First-principles data

alpha-quartz silica, Fe interstitial (Fe_i), total magnetic moment 3 μB for q = +1 and 4 μB for q = 0, metastable configuration at q = +1 by DFT (r2SCAN) (remark: the spin is unsure; one vibration describes it poorly; from an extrapolated curve; such barriers missed their lab check, and real ones can be far lower) -> Marcus activation energy for electron capture by the defect in charge state +1 0.15 eV, nonradiative hole capture barrier in the Marcus approximation, charge state 0 before capture 0.75 eV
amorphous InGaZnO4, O atom (of a hydroxyl; neighbours Zn at 1.94 Å (which has 4 O), In at 2.09 Å (5 O); H at 0.972 Å; 0.97 Å from the defect) at interstitial H (charge +1; as a hydroxyl; nearest metals In at 2.6 Å, Ga at 2.7 Å, Zn at 2.7 Å, Zn at 2.8 Å and Ga at 3.0 Å) by LAK ΔSCF on r²SCAN geometries (remark: a learned potential made the glass; without the cell's charged background, about 0.2 eV higher per unit of positive charge) -> O 1s XPS binding energy shift vs. the mean over O atoms in the defect-free film 1.20 eV
m-zirconium dioxide, N replacing O (NO), charge 0, spin 1/2, on the O site with 3 Zr at a mean 2.09 Å, about C1 symmetry, nucleus: Zr with 6 O at 2.04 to 2.27 Å and 1 N at 2.20 Å, 2.2 Å from the atom with the most spin by PBEsol on HSE06 geometries (remark: this charge is never the stable one; the isotropic part lacks core polarization) -> ⁹¹Zr anisotropic hyperfine coupling constant b (A∥ = a + 2b) 0.40 MHz
amorphous HfO2 with 6.7 F/nm², reaction Hf(NMe2)* + 3 F* → Hf vacancy + HfF3(NMe2)(g) at a top Hf atom (originally bonded to 5 F and 1 O), 1.19 nm² supercell by rev-vdW-DF2//r²SCAN+rVV10 (remark: not checked against measurements; one patch of a glass that a learned potential made; the surface is metastable, as it has a lower form) -> energy change on desorption of the etch product 3.70 eV
Si(110) covered with hydrogen except at the reacting site, band of the antisymmetric deformation of GeH3 bonded to Si (2 modes per cell) at the reacting site before the step GeH3* → GeH* + H2(g) (at two bonded surface atoms (Si-GeH3 and Si-H)), 1.3 nm² surface cell by DFT-PBEsol (remark: not checked against measurements; rough, from few k-points) -> in-plane IR intensity per cell (x + y) 110 km/mol
the reaction Ru(C2H5)Cp(CO)2* → Ru(C2H4)Cp(CO)2* + H* on Ru(0001) precovered with 1.9 (Cp) per nm², 1.59 nm² cell by harmonic transition-state theory on RPBE//rev-vdW-DF2 (remark: may be too fast, as any rise to the separated fragments isn't counted; the reactant is unbound in this method, so this means little) -> log10(k_1/s⁻¹), forward step, T = 200 °C 2.3, log10(k_1/s⁻¹), forward step, T = 300 °C 4.1, log10(k_1/s⁻¹), forward step, T = 400 °C 5.5
pristine (100) surface of TiN, reaction Ru(dmbd)(CO)3 → Ru(CO)3* + dmbd* (Ru(dmbd)(CO)3 = tricarbonyl(2,3-dimethylbutadiene)ruthenium) at a full inhibitor layer of acetylacetone (enol) (bound by Hacac → C5H7O2* + ½ H2; 3.4 per nm²), 10 Pa gas pressure, 1.78 nm² cell by transition-state theory on optB88-vdW//r²SCAN+rVV10 (remark: not checked against measurements; from a constrained structure, not a true saddle; its electronic state is in doubt; the final products' energy is unknown; with estimated vibrations) -> log10(r_net / s⁻¹) per site at 150 °C, competing reactions neglected -72.9, log10(r_net / s⁻¹) per site at 250 °C, competing reactions neglected -59.6, log10(r_net / s⁻¹) per site at 350 °C, competing reactions neglected -50.6